Computed values

According to PBEsol ΔSCF on r2SCAN+rVV10 geometries, a Cl atom (bonded to Si, and to Hf of the surface; Cl-Si 2.37 Å, Cl-surface Hf 2.70 Å; one of 2 alike) of intact adsorbed Si2Cl6 on bare monoclinic HfO2(-111) (coverage 0.76 per nm²) (remark: its lab check passed, but had no case like this; at best metastable, as a reacted form is lower) has an E_B(Cl 2p3/2) (adsorbate-free surface E_vac = 0, calibrated to one experimental line) of 203.73 eV.